At the BEEF-vdW level, Pt₉FeCr₂ (P4/mmm, tetragonal) shows an energy of formation of -0.2 eV/atom.
According to PBEsol, hexagonal SnFe₃ has an energy of formation of 0.0 eV/atom.
At the PBEsol level, Pb7STe6 (C2/m) shows an energy of formation of -0.4 eV/atom.
At the SCAN+rVV10 level, PtHfS₂Se₂ (Cm, monoclinic) (remark: doubtful: it includes the strain energy of another functional's geometry) shows an energy of formation of -1.0 eV/atom.
At the LDA level, ZnHf (P4/nmm, tetragonal) (remark: doubtful: it includes the strain energy of another functional's geometry) shows an energy of formation of -0.2 eV/atom.
According to WC, Cs2CAs2 (I4/mmm) has an energy of formation of 0.1 eV/atom.
According to PBEsol, Cu4Hg2SnGeSe8 (Amm2) has an energy of formation of -0.2 eV/atom.
At the r²SCAN level, CaIrGa6 (P4/mmm) shows an energy of formation of -0.5 eV/atom.
According to SevenNet-0 (machine-learned potential), GaBiCl₆ (R3̄, rhombohedral) has an energy of formation of -1.0 eV/atom.
According to LDA, Tl₂HCl (P4/mmm, tetragonal) has an energy of formation of -0.3 eV/atom.
According to PET-OMat-S+D3(BJ) (machine-learned potential), ScLiK₂Br₆ (P4/mbm, tetragonal) has an energy of formation of -1.9 eV/atom.
According to SevenNet-0 (machine-learned potential), Ga₂CuHf (Cmcm, orthorhombic) has an energy of formation of -0.4 eV/atom.
At the PET-OMAD-S (machine-learned potential) level, Ga₃In₂P₄As (R3m, rhombohedral) shows an energy of formation of -0.3 eV/atom.
According to r2SCAN+rVV10, PbScSe₃ (Cmc2₁, orthorhombic) has an energy of formation of -1.1 eV/atom.
At the MACE-MPA-0 (machine-learned potential) level, In₂Ga₃N₄Sb (Cm, monoclinic) shows an energy of formation of -0.1 eV/atom.
According to r2SCAN+rVV10, MnNi14Sn (P4/mmm) (remark: doubtful: it includes the strain energy of another functional's geometry) has an energy of formation of -0.1 eV/atom.
At the MS0 level, SnZnSSe (P6₃mc, hexagonal) (remark: doubtful: it includes the strain energy of another functional's geometry) shows an energy of formation of -0.4 eV/atom.
According to HSE06, Pb₂SnSTe₂ (C2/c, monoclinic) has an energy of formation of -0.4 eV/atom.
At the LDA level, Ag₃SF₂ (Immm, orthorhombic) (remark: doubtful: it includes the strain energy of another functional's geometry) shows an energy of formation of -0.7 eV/atom.
At the r2SCAN+D3(BJ) level, YSeCl (Pmmn, orthorhombic) shows an energy of formation of -2.4 eV/atom.
At the RPA@r2SCAN level, AgPtF₆ (R3̄, rhombohedral) (relaxed from P1̄) shows an energy of formation of -1.2 eV/atom.
According to HSE06, LiIn2AsS2 (I-4m2) (remark: doubtful: it includes the strain energy of another functional's geometry) has an energy of formation of -0.8 eV/atom.
According to rSCAN, CaSr₂BN₃ (P4/mmm, tetragonal) (remark: doubtful: it includes the strain energy of another functional's geometry) has an energy of formation of -1.2 eV/atom.
According to AM05, K5PtAuO2 (P4/mmm) has an energy of formation of -0.7 eV/atom.